First-principles data

amorphous InGaZnO4 cooled from the melt at 270 K/ps, O atom (neighbours Ga at 1.88 Å (which has 5 O), In at 2.15 Å (5 O), Ga at 2.15 Å (5 O); 2.63 Å from the defect) at an O vacancy holding one H (charge +1; as H on metal; the missing O was bonded to 1 In, 1 Ga and 2 Zn; nearest metals Ga at 1.9 Å, In at 2.2 Å, Zn at 2.3 Å, Zn at 2.5 Å and Zn at 3.6 Å)
functional: LAK ΔSCF on r2SCAN geometries
remark: not checked against measurements; a learned potential made the glass; includes a lasting rearrangement of the glass; without the cell's charged background, about 0.2 eV higher per unit of positive charge
O 1s core-level shift (CLS) from the mean O binding energy in the pristine film: -0.23 eV